DFT results

* Ba2ZrTiO6 (barium zirconium titanium oxide) (space group Fm-3m, #225), neutral native Ti interstitial, 40-site supercell: PBEsol (remark: doubtful: the moment doesn't fit the electron count, so bands are partly filled on this k-mesh) M_tot per cell 3.111 Bohr magnetons, largest on-site spin moment 1.218 Bohr magnetons
* Sr3CaO4 (strontium calcium oxide) (space group Pm-3m, #221), N on the O site (next to 6 Sr), site fraction 1/16: r²SCAN+D4 substitutional energy 5.99 eV